First-principles data

Calculations on the band of the O-H stretch of OH bonded to Si (2 modes per cell) at the reacting site before the step O-H* + Si(nPr)(OMe)3 → O-Si(OMe)3* + C3H8 on a-SiO$_2$ with 4.1 surface OH sites per nm² (1.5 nm² cell) with r²SCAN+rVV10 (remark: such values missed their lab check in r2SCAN+rVV10; one small patch, and a learned potential made the glass) yield an intensity-weighted mean harmonic frequency of 3843 cm⁻¹, a ν$_{anh}$ (Morse estimate) of 3657 cm⁻¹ and an ω$_{harm}$ (D in place of H) of 2799 cm⁻¹.

Calculations on the band of the symmetric Mo-C stretch of CH3 bonded to three Mo (mixed with the rock of CH3 bonded to three Mo; one mode per cell) at the reacting site after the step GaMe3 → GaMe2* + Me* on bare (110)-oriented Mo (1.1 nm² cell) with rev-vdW-DF2 (remark: such values missed their lab check in r2SCAN+rVV10; the product may have lower forms) yield a harmonic vibrational wavenumber ν̃ of 414 cm⁻¹.

With PBEsol at r²SCAN's lattice, we obtain for a Si–Si defect pair ($\mathrm{Si_{Zr}}$–$\mathrm{Si_{Zr}}$) in monoclinic ZrO$_2$ [P2$_1$/c] (charge 0, C1 symmetry, local vibrational mode: the 2nd highest of 3) (remark: its lab check passed, but had no case like this) a harmonic vibrational frequency (72-site supercell, single k-point) of 869 cm⁻¹.

With DFT-PBEsol, we obtain for the band of the O-H stretch of OH bonded to Hf (one mode per cell) at the reacting site before the step O-H* + GaEt3 → O-GaEt2* + C2H6 on hydroxylated monoclinic HfO2(-111), with 2.3 terminal OH and 2.3 bridging OH per nm² (1.3 nm² cell) (remark: such values missed their lab check in r2SCAN+rVV10) a harmonic vibrational wavenumber ν̃ of 3704 cm⁻¹.

With DFT (r2SCAN), we obtain for a S–P defect pair ($\mathrm{S_{P}}$–$\mathrm{P_{In}}$) in zinc-blende InP (charge +1, C3v symmetry, local vibrational mode: the 2nd highest of 6 found about its light atoms) (remark: further local modes may be missing) an ω$_{harm}$ of 364 cm⁻¹ and a harmonic vibrational frequency (64-site supercell, single k-point) of 366 cm⁻¹.

Calculations on the band of the Ru-C stretch of C bonded to O and Ru (one mode per cell) at the reacting site after the step W(CO)6 → W(CO)5* + CO* on bare (0001)-oriented Ru (1.0 nm² cell) with r²SCAN+rVV10 (remark: such values missed their lab check in r2SCAN+rVV10; the product may have lower forms) yield a harmonic vibrational wavenumber ν̃ of 489 cm⁻¹.

Calculations on the band of the rock of NH2 bonded to Si (the 3rd highest in wavenumber of 3 such; one mode per cell) at the reacting site after the step N-H* + Hf(NEtMe)4 → N-Hf(NEtMe)3* + HNEtMe on β-Si$_3$N$_4$(0001) covered with NH$_2$ (6.0 nm⁻²) and NH (6.0 nm⁻²) (1.5 nm² cell) with rev-vdW-DF2 (remark: such values missed their lab check in r2SCAN+rVV10; the product may have lower forms) yield a harmonic vibrational wavenumber ν̃ of 815 cm⁻¹.

Calculations on the band of the symmetric C-H stretch of CH3 bonded to Pt (3 modes per cell) at the reacting site after the step Pt(MeCp)Me3 → C9H15Pt* + H* (Pt(MeCp)Me3 dissociates at a C-H bond of the ring's methyl) on bare Ir(111) (1.0 nm² cell) with r²SCAN+rVV10 (remark: such values missed their lab check in r2SCAN+rVV10; the product may have lower forms) yield an intensity-weighted mean harmonic frequency of 3014 cm⁻¹, a ν$_{anh}$ (Morse estimate) of 2884 cm⁻¹ and an ω$_{harm}$ (D in place of H) of 2154 cm⁻¹.

Calculations on the band of the bend of CH bonded to two C and Ru (the 6th highest in wavenumber of 6 such; 3 modes per cell) at the reacting site after the step RuCp2 → Ru(C5H5)* + C5H5* on bare Rh(111) (1.0 nm² cell) with DFT-PBEsol (remark: such values missed their lab check in r2SCAN+rVV10; the product may have lower forms) yield an intensity-weighted mean harmonic frequency of 765 cm⁻¹.

With DFT-PBEsol, we obtain for the band of the rock of CH3 bonded to N (mixed with the antisymmetric N-C stretch of CH3 bonded to N; the 3rd highest in wavenumber of 3 such; 6 modes per cell) at the reacting site after the step S-H* + Hf(NMe2)4 → S-Hf(NMe2)3* + HNMe2 on dimerized Ge(100)-(2×1) slab with one Ge–SH and one Ge–H bond per dimer (all Ge–SH on the same side of the row) (1.3 nm² cell) (remark: the product may have lower forms) an intensity-weighted mean harmonic frequency of 1040 cm⁻¹.

Calculations on a B–B defect pair ($\mathrm{B_{Si}}$–$\mathrm{B_{C}}$) in zinc-blende SiC (3C polytype, charge 0, C3v symmetry, local vibrational mode: the only one, mostly of atoms other than the defect's B and B, 2-fold degenerate, in a phonon gap) with HSE06 at r²SCAN's lattice (remark: its lab check passed, but had no case like this) yield an ω$_{harm}$ of 675 cm⁻¹.

With RPBE at r²SCAN's lattice, we obtain for a Si–Al defect pair ($\mathrm{Si_{La}}$–$\mathrm{Al_{La}}$) in hexagonal La$_2$O$_3$ [P-3m1] (charge -1, C1 symmetry, local vibrational mode: the 2nd highest of 7, mainly a stretch of O-Si) (remark: its lab check passed, but had no case like this; the structure may be metastable in r2SCAN) an ω$_{harm}$ of 672 cm⁻¹.